First-principles data

CuGd in Pm$\bar{3}$m, #221 / HSE06 hybrid DFT / density of electronic states g(E) within roughly 0.2 eV on either side of the Fermi level: 0.559 states/eV per atom / degree of spin polarisation around E$_F$: 7.89 % / maximum spin magnetic moment on a single atom: 7.147 μ_B
CrNi5 in P4/mmm / r2SCAN meta-GGA / density of electronic states g(E) within roughly 0.2 eV on either side of the Fermi level: 1.152 states/eV per atom / degree of spin polarisation around E$_F$: -40.15 % / maximum spin magnetic moment on a single atom: 0.765 μ_B
Al$_4$MoTi in Imma, #74, (0 0 1) surface, t$_{film}$ = 12.1 Å / DFT (PBEsol) / density of electronic states g(E) within roughly 0.2 eV on either side of the Fermi level: 0.619 states/eV per atom / maximum spin magnetic moment on a single atom: 0.000 μ_B
Ru$_5$Si$_4$Ti in P4/mmm, #123, (1 0 1) surface, t$_{film}$ = 8.6 Å / HSE06 hybrid DFT / density of electronic states g(E) within roughly 0.2 eV on either side of the Fermi level: 0.315 states/eV per atom
NiPt$_2$W, (100)-oriented film, ~10 Å thick ({110} of the parent tetragonal lattice), outermost Ni replaced by Co / DFT (PBEsol) / density of electronic states g(E) within roughly 0.2 eV on either side of the Fermi level: 0.864 states/eV per atom / degree of spin polarisation around E$_F$: -17.83 % / maximum spin magnetic moment on a single atom: 1.197 μ_B
SSc$_3$Se$_2$ in Immm, #71 / r2SCAN+SOC / density of electronic states g(E) within roughly 0.2 eV on either side of the Fermi level: 0.515 states/eV per atom
Au$_5$MgSr in I$\bar{4}$m2, #119 / DFT (PBEsol) / density of electronic states g(E) within roughly 0.2 eV on either side of the Fermi level: 0.369 states/eV per atom / VRH shear modulus G: 27.28 GPa / E$_{VRH}$: 75.11 GPa / c$_{11}$: 139.0 GPa / c$_{12}$: 94.53 GPa / c$_{13}$: 66.70 GPa
Ir$_3$V in Pm$\bar{3}$m, #221, (3 1 1) surface, t$_{film}$ = 6.9 Å / DFT-LDA / density of electronic states g(E) within roughly 0.2 eV on either side of the Fermi level: 1.055 states/eV per atom
CoNi2Sn4 in C2/m / HSE03 / density of electronic states g(E) within roughly 0.2 eV on either side of the Fermi level: 0.394 states/eV per atom
Ga$_3$Hf$_3$Zn in C2/m, #12, (0 0 1) surface, t$_{film}$ = 12.3 Å / DFT (PBEsol) / density of electronic states g(E) within roughly 0.2 eV on either side of the Fermi level: 0.599 states/eV per atom
AgGa$_2$Rh$_2$ in P4/mbm, #127, (1 0 0) surface, t$_{film}$ = 14.2 Å / HSEsol / density of electronic states g(E) within roughly 0.2 eV on either side of the Fermi level: 0.302 states/eV per atom
CuHfZn in P$\bar{6}$m2, #187, (11$\bar{2}$0) surface, t$_{film}$ = 6.4 Å / HSE06 hybrid DFT / density of electronic states g(E) within roughly 0.2 eV on either side of the Fermi level: 0.594 states/eV per atom
B$_2$CIr$_2$La in I4/mmm, #139 / sX-LDA / density of electronic states g(E) within roughly 0.2 eV on either side of the Fermi level: 0.256 states/eV per atom
Co$_2$Ge$_2$ScZn in P$\bar{3}$m1, #164, (11$\bar{2}$0) surface, t$_{film}$ = 5.9 Å / DFT (PBEsol) / density of electronic states g(E) within roughly 0.2 eV on either side of the Fermi level: 0.820 states/eV per atom
CrTe$_4$Ti$_2$, (110)-oriented film, approximately 7 Å thick, indexed in the ordered unit cell, with S on the outermost Te sites / DFT (PBEsol) / density of electronic states g(E) within roughly 0.2 eV on either side of the Fermi level: 0.581 states/eV per atom / degree of spin polarisation around E$_F$: 3.98 % / maximum spin magnetic moment on a single atom: 3.201 μ_B
CaCuGa$_2$Pt in I$\bar{4}$m2, #119, (1 0 0) surface, t$_{film}$ = 8.2 Å / DFT (PBEsol) / density of electronic states g(E) within roughly 0.2 eV on either side of the Fermi level: 0.430 states/eV per atom
GaSb in R$\bar{3}$m, #166, (10$\bar{1}$1) surface, t$_{film}$ = 11.1 Å / r2SCAN meta-GGA / density of electronic states g(E) within roughly 0.2 eV on either side of the Fermi level: 0.406 states/eV per atom
MgPSn, (100)-oriented film, thickness t ≈ 9 Å (ordered-cell indices) / rVV10 (remark: doubtful) / density of electronic states g(E) within roughly 0.2 eV on either side of the Fermi level: 0.310 states/eV per atom
MgZr in P4/nmm, #129, (1 0 0) surface, t$_{film}$ = 9.2 Å / vdW-DF3-opt1 / density of electronic states g(E) within roughly 0.2 eV on either side of the Fermi level: 1.127 states/eV per atom
KCeSe4 in P4/nbm, (100) surface, 12.5 Å film / DFT (PBEsol) (remark: doubtful) / density of electronic states g(E) within roughly 0.2 eV on either side of the Fermi level: 1.371 states/eV per atom
MgZrSb2 in P-3m1, (10-10) surface, 14.1 Å film / optB86b-vdW / density of electronic states g(E) within roughly 0.2 eV on either side of the Fermi level: 0.354 states/eV per atom
SnV$_7$ in I4/mmm, #139, (1 0 0) surface, t$_{film}$ = 6.4 Å / r2SCAN meta-GGA / density of electronic states g(E) within roughly 0.2 eV on either side of the Fermi level: 1.549 states/eV per atom
NbRhTaTi in F$\bar{4}$3m, #216 / HSE06 hybrid DFT / density of electronic states g(E) within roughly 0.2 eV on either side of the Fermi level: 0.813 states/eV per atom / mean Fermi speed: 3.969 10⁵ m/s
HfAu5 in C2/m, (100) surface, 8.8 Å film / HSE12s / density of electronic states g(E) within roughly 0.2 eV on either side of the Fermi level: 0.364 states/eV per atom